V2O5 (Pnma, orthorhombic); r2SCAN+rVV10; electrons per atom (filled shells, V 3d) 2.9; band centre from the valence band top (filled shells, V 3d) -3.04 eV; electrons per atom (filled shells, O 2p) 4.7; band centre from the valence band top (filled shells, O 2p) -2.16 eV
Rb2ReI2Cl4 (C2/m, monoclinic); r2SCAN+rVV10; quadrupole coupling size (Re) 545 MHz; highest NQR line (Re) 164 MHz; field gradient Vzz (I) 49.2 ×10²¹ V/m²; field gradient's asymmetry (I) 0.00; quadrupole coupling size (I) 818 MHz; highest NQR line (I) 245 MHz
ScIr4CuGa2 (P4/mmm, tetragonal), 193Ir Mössbauer spectrum; r²SCAN; isomer shift against Ir metal (Ir) -0.81 mm/s
ScMg2Ir (Cmcm); r²SCAN; energy of formation -0.49 eV per atom